Calculated properties

Within r2SCAN + spin-orbit coupling, hole transport in BiCuLa₂S₅ [Pnma] (remark: The undoped crystal's own electrons and holes change the coefficient by 10 μV/K or more up to 10¹⁸ per cm³ at 900 K, and the second set's often at heavier doping and lower temperature too. Those values hang on the gap, and on giving electrons and holes the same relaxation time. r2SCAN usually makes a gap too narrow. HSE06 gives these bands a gap of 1.56 eV) is found to have a Seebeck coefficient at 600 K (doping 1e+18 per cm³) of 710 μV/K, a Seebeck coefficient at 600 K (doping 1e+19 per cm³) of 512 μV/K, a Seebeck coefficient at 600 K (doping 1e+20 per cm³) of 321 μV/K and a Seebeck coefficient at 600 K (doping 1e+21 per cm³) of 151 μV/K.

Electrons in Mg3Al2N4 [C2/c] was studied in HSE06 + spin-orbit coupling, where its Seebeck coefficient at 600 K (doping 1e+18 per cm³) equals -425 μV/K, its Seebeck coefficient at 600 K (doping 1e+19 per cm³) equals -233 μV/K and its Seebeck coefficient at 600 K (doping 1e+20 per cm³) equals -81 μV/K.

Electrons in Mg4Te3Se [R3m] was studied in HSE06 + spin-orbit coupling, where its Seebeck coefficient at 600 K (doping 1e+18 per cm³) equals -391 μV/K, its Seebeck coefficient at 600 K (doping 1e+19 per cm³) equals -202 μV/K and its Seebeck coefficient at 600 K (doping 1e+20 per cm³) equals -66 μV/K.

Within r2SCAN + spin-orbit coupling, hole transport in Ba₂Bi₂S₅ [C2/m] (remark: The undoped crystal's own electrons and holes change the coefficient by 10 μV/K or more up to 10¹⁸ per cm³ at 900 K, and the second set's often at heavier doping and lower temperature too. Those values hang on the gap, and on giving electrons and holes the same relaxation time. r2SCAN usually makes a gap too narrow. HSE06 gives these bands a gap of 1.28 eV) is found to have a Seebeck coefficient at 600 K (doping 1e+18 per cm³) of 644 μV/K, a Seebeck coefficient at 600 K (doping 1e+19 per cm³) of 447 μV/K, a Seebeck coefficient at 600 K (doping 1e+20 per cm³) of 261 μV/K and a Seebeck coefficient at 600 K (doping 1e+21 per cm³) of 127 μV/K.

Electron transport in Al₂Cu₂STe₃ [C2] was studied in HSE06 + spin-orbit coupling, where its Seebeck coefficient at 600 K (doping 1e+18 per cm³) equals -421 μV/K, its Seebeck coefficient at 600 K (doping 1e+19 per cm³) equals -234 μV/K and its Seebeck coefficient at 600 K (doping 1e+20 per cm³) equals -124 μV/K.

Hole transport in BaLa₂S₅Zn [I4/mcm] was studied in r2SCAN + spin-orbit coupling, where its Seebeck coefficient at 600 K (doping 1e+18 per cm³) equals 640 μV/K, its Seebeck coefficient at 600 K (doping 1e+19 per cm³) equals 443 μV/K, its Seebeck coefficient at 600 K (doping 1e+20 per cm³) equals 254 μV/K and its Seebeck coefficient at 600 K (doping 1e+21 per cm³) equals 96 μV/K.

Within r2SCAN + spin-orbit coupling, electrons in NiAs-type MgTe [P63/mmc] is found to have a Seebeck coefficient at 600 K (doping 1e+18 per cm³) of -488 μV/K, a Seebeck coefficient at 600 K (doping 1e+19 per cm³) of -293 μV/K and a Seebeck coefficient at 600 K (doping 1e+20 per cm³) of -120 μV/K.

Within HSE06 + spin-orbit coupling, electron transport in Al₂CaN₆Si₂Sr [P1] is found to have a Seebeck coefficient at 600 K (doping 1e+18 per cm³) of -680 μV/K, a Seebeck coefficient at 600 K (doping 1e+19 per cm³) of -482 μV/K, a Seebeck coefficient at 600 K (doping 1e+20 per cm³) of -286 μV/K and a Seebeck coefficient at 600 K (doping 1e+21 per cm³) of -118 μV/K.

Within HSE06 + spin-orbit coupling, electron transport in C₃KN₃O₄ [C2/m] is found to have a Seebeck coefficient at 600 K (doping 1e+18 per cm³) of -660 μV/K, a Seebeck coefficient at 600 K (doping 1e+19 per cm³) of -463 μV/K, a Seebeck coefficient at 600 K (doping 1e+20 per cm³) of -268 μV/K and a Seebeck coefficient at 600 K (doping 1e+21 per cm³) of -96 μV/K.

Hole transport in distrontium divanadate [C2/m] was studied in HSE06 + spin-orbit coupling, where its Seebeck coefficient at 600 K (doping 1e+18 per cm³) equals 776 μV/K, its Seebeck coefficient at 600 K (doping 1e+19 per cm³) equals 577 μV/K, its Seebeck coefficient at 600 K (doping 1e+20 per cm³) equals 380 μV/K and its Seebeck coefficient at 600 K (doping 1e+21 per cm³) equals 194 μV/K.

Within r2SCAN + spin-orbit coupling, electron transport in BaCaO₈S₂ [P3̄m1] is found to have a Seebeck coefficient at 600 K (doping 1e+18 per cm³) of -534 μV/K, a Seebeck coefficient at 600 K (doping 1e+19 per cm³) of -337 μV/K, a Seebeck coefficient at 600 K (doping 1e+20 per cm³) of -155 μV/K and a Seebeck coefficient at 600 K (doping 1e+21 per cm³) of -40 μV/K.

Within r2SCAN + spin-orbit coupling, electron transport in Al₄BaO₁₂Sb₂ [I4/m] is found to have a Seebeck coefficient at 600 K (doping 1e+18 per cm³) of -485 μV/K, a Seebeck coefficient at 600 K (doping 1e+19 per cm³) of -290 μV/K and a Seebeck coefficient at 600 K (doping 1e+20 per cm³) of -118 μV/K.

Within r2SCAN + spin-orbit coupling, hole transport in CsS₂Sb [P2₁/c] is found to have a Seebeck coefficient at 600 K (doping 1e+18 per cm³) of 769 μV/K, a Seebeck coefficient at 600 K (doping 1e+19 per cm³) of 570 μV/K, a Seebeck coefficient at 600 K (doping 1e+20 per cm³) of 372 μV/K and a Seebeck coefficient at 600 K (doping 1e+21 per cm³) of 174 μV/K.

Within HSE06 + spin-orbit coupling, electrons in Zr3GeO8 [I-42m] is found to have a Seebeck coefficient at 600 K (doping 1e+18 per cm³) of -757 μV/K, a Seebeck coefficient at 600 K (doping 1e+19 per cm³) of -559 μV/K, a Seebeck coefficient at 600 K (doping 1e+20 per cm³) of -363 μV/K and a Seebeck coefficient at 600 K (doping 1e+21 per cm³) of -184 μV/K.

Electron transport in B₆Ba₃Ge₂O₁₆ [P1̄] was studied in HSE06 + spin-orbit coupling, where its Seebeck coefficient at 600 K (doping 1e+18 per cm³) equals -522 μV/K, its Seebeck coefficient at 600 K (doping 1e+19 per cm³) equals -326 μV/K, its Seebeck coefficient at 600 K (doping 1e+20 per cm³) equals -146 μV/K and its Seebeck coefficient at 600 K (doping 1e+21 per cm³) equals -32 μV/K.

Within r2SCAN + spin-orbit coupling, electron transport in Pd₄Sb₄Ti₃ [I4̄2m] (remark: The undoped crystal's own electrons and holes change the coefficient by 10 μV/K or more up to 10¹⁸ per cm³ at 600 K and up to 10²⁰ at 900 K, and the second set's often at heavier doping and lower temperature too. Those values, of which some even have their sign reversed, hang on the gap, and on giving electrons and holes the same relaxation time) is found to have a Seebeck coefficient at 600 K (doping 1e+18 per cm³) of -519 μV/K, a Seebeck coefficient at 600 K (doping 1e+19 per cm³) of -534 μV/K, a Seebeck coefficient at 600 K (doping 1e+20 per cm³) of -342 μV/K and a Seebeck coefficient at 600 K (doping 1e+21 per cm³) of -164 μV/K.

Within HSE06 + spin-orbit coupling, electron transport in hafnium trisulphide [P2₁/m] is found to have a Seebeck coefficient at 600 K (doping 1e+18 per cm³) of -588 μV/K, a Seebeck coefficient at 600 K (doping 1e+19 per cm³) of -390 μV/K, a Seebeck coefficient at 600 K (doping 1e+20 per cm³) of -193 μV/K and a Seebeck coefficient at 600 K (doping 1e+21 per cm³) of -62 μV/K.

Electron transport in titanium orthosilicate [F4̄3m] was studied in HSE06 + spin-orbit coupling, where its Seebeck coefficient at 600 K (doping 1e+18 per cm³) equals -816 μV/K, its Seebeck coefficient at 600 K (doping 1e+19 per cm³) equals -617 μV/K, its Seebeck coefficient at 600 K (doping 1e+20 per cm³) equals -419 μV/K and its Seebeck coefficient at 600 K (doping 1e+21 per cm³) equals -223 μV/K.

Hole transport in S₈Si₂SrY₂ [Cc] was studied in HSE06 + spin-orbit coupling (remark: The holes are so heavy that they may hop rather than move in bands, which the calculation assumes), where its Seebeck coefficient at 600 K (doping 1e+18 per cm³) equals 741 μV/K, its Seebeck coefficient at 600 K (doping 1e+19 per cm³) equals 543 μV/K, its Seebeck coefficient at 600 K (doping 1e+20 per cm³) equals 344 μV/K and its Seebeck coefficient at 600 K (doping 1e+21 per cm³) equals 146 μV/K.

Within HSE06 + spin-orbit coupling, electron transport in antiperovskite AlCSc₃ [Pm3̄m] is found to have a Seebeck coefficient at 600 K (doping 1e+18 per cm³) of -34 μV/K, a Seebeck coefficient at 600 K (doping 1e+19 per cm³) of -35 μV/K, a Seebeck coefficient at 600 K (doping 1e+20 per cm³) of -42 μV/K and a Seebeck coefficient at 600 K (doping 1e+21 per cm³) of -45 μV/K.

Hole transport in Ca₂Ga₂GeO₇ [P2₁] was studied in r2SCAN + spin-orbit coupling (remark: The holes are so heavy that they may hop rather than move in bands, which the calculation assumes), where its Seebeck coefficient at 600 K (doping 1e+18 per cm³) equals 789 μV/K, its Seebeck coefficient at 600 K (doping 1e+19 per cm³) equals 591 μV/K, its Seebeck coefficient at 600 K (doping 1e+20 per cm³) equals 393 μV/K and its Seebeck coefficient at 600 K (doping 1e+21 per cm³) equals 202 μV/K.

Within r2SCAN + spin-orbit coupling, hole transport in BaInNbO₆Sr [F4̄3m] is found to have a Seebeck coefficient at 600 K (doping 1e+18 per cm³) of 818 μV/K, a Seebeck coefficient at 600 K (doping 1e+19 per cm³) of 620 μV/K, a Seebeck coefficient at 600 K (doping 1e+20 per cm³) of 422 μV/K and a Seebeck coefficient at 600 K (doping 1e+21 per cm³) of 227 μV/K.

Hole transport in Cu₂RbTaTe₄ [Ama2] was studied in r2SCAN + spin-orbit coupling (remark: The undoped crystal's own electrons and holes change the coefficient by 10 μV/K or more up to 10¹⁸ per cm³ at 900 K, and the second set's often at heavier doping and lower temperature too. Those values hang on the gap, and on giving electrons and holes the same relaxation time. r2SCAN usually makes a gap too narrow. HSE06 gives these bands a gap of 1.70 eV), where its Seebeck coefficient at 600 K (doping 1e+18 per cm³) equals 632 μV/K, its Seebeck coefficient at 600 K (doping 1e+19 per cm³) equals 434 μV/K, its Seebeck coefficient at 600 K (doping 1e+20 per cm³) equals 244 μV/K and its Seebeck coefficient at 600 K (doping 1e+21 per cm³) equals 88 μV/K.

Within r2SCAN + spin-orbit coupling, hole transport in AuO₈RbS₂ [P1̄] is found to have a Seebeck coefficient at 600 K (doping 1e+18 per cm³) of 746 μV/K, a Seebeck coefficient at 600 K (doping 1e+19 per cm³) of 548 μV/K, a Seebeck coefficient at 600 K (doping 1e+20 per cm³) of 350 μV/K and a Seebeck coefficient at 600 K (doping 1e+21 per cm³) of 154 μV/K.